Simulation summary

| Compound | Functional | Energy change in the hop [eV] | Migration barrier [eV] |
|---|---|---|---|
| boron migrating in charge state +1 along Si⁰-Si²⁺-O (entry 21, with 2.37 Å Si-Si bond and 134° Si-O-Si angle) at the model E interface between (110) silicon and SiO2 | HSE06 (VASP, on relaxed structures) | 0.729 | 2.18 |
| O hopping along Si⁰-Si²⁺-O at a Si(001)/SiO2 interface, model B (entry 70: Si-Si 2.42 Å, Si-O-Si 168°) | PET-MAD (a learned potential) | 5.31 | 5.65 |